When Li2O (space group Fm-3m) (-2% biaxial strain in the (001) plane) is calculated with GGA-PBEsol, the mean electron mass is 0.50 electron masses.
We ran RPBE on SnSiO4 (space group I-4) and found that its mean electron mass is 0.62 electron masses.
We ran PBE+D3(BJ) on MgHgS2 (space group P-4m2) and found that its mean electron mass is 0.15 electron masses.
When NaGaTe2 (space group I-42d) is calculated with GGA-PBEsol, the mean electron mass is 0.19 electron masses.